Computed values

Within vdW-DF-C09, the (10$\bar{1}$0) surface of Au$_{2}$Cu (P$\bar{6}$2m) (6.5 Å film) is found to have an electronic density of states near the Fermi level (within about 0.2 eV) of 0.305 states/eV per atom.

Within HSE06, the (110) surface of ordered Hf$_{1.5}$Zr$_{0.5}$Rh (P4/mmm) (6.9 Å film) is found to have an electronic density of states near the Fermi level (within about 0.2 eV) of 0.627 states/eV per atom.

Within r2SCAN, the (001) surface of ZrTi3Nb3 (P21/m) (14.6 Å film) is found to have an electronic density of states near the Fermi level (within about 0.2 eV) of 1.336 states/eV per atom.

LuNi (Pnma) was studied in LDA, where its electronic density of states near the Fermi level (within about 0.2 eV) equals 0.641 states/eV per atom.

The (100) surface of FeCoPt (I4mm) (4.0 Å film) was studied in PBEsol, where its electronic density of states near the Fermi level (within about 0.2 eV) equals 0.967 states/eV per atom, its near-E$_{F}$ spin polarization equals -61.16 % and its maximum spin magnetic moment on a single atom equals 2.927 μB.

Within r2SCAN+rVV10, Ba$_{2}$Cu$_{3}$O$_{5}$ (Immm) is found to have an electronic density of states near the Fermi level (within about 0.2 eV) of 0.290 states/eV per atom.

The (100) surface of NbSiSb (P4/nmm) (5.4 Å film) was studied in LDA, where its electronic density of states near the Fermi level (within about 0.2 eV) equals 0.887 states/eV per atom.

Within HSE06, HfPtGe (P$\bar{6}$2m) is found to have an electronic density of states near the Fermi level (within about 0.2 eV) of 0.264 states/eV per atom.

The (100) surface of Y$_{2}$Rh$_{2}$Au (P4/mbm) (7.1 Å film) was studied in PBEsol, where its electronic density of states near the Fermi level (within about 0.2 eV) equals 0.611 states/eV per atom.

Within WC, TiVMoPt (F$\bar{4}$3m) is found to have an electronic density of states near the Fermi level (within about 0.2 eV) of 1.160 states/eV per atom and an average Fermi velocity of 2.415 10⁵ m/s.

The (100) surface of La$_{2}$Ni$_{2}$Ga (Cmmm) (5.9 Å film) was studied in r2SCAN, where its electronic density of states near the Fermi level (within about 0.2 eV) equals 0.907 states/eV per atom.

Within rev-vdW-DF2, the (0001) surface of CoNi$_{2}$Al$_{4}$ (R$\bar{3}$m) (12.9 Å film) is found to have an electronic density of states near the Fermi level (within about 0.2 eV) of 0.201 states/eV per atom.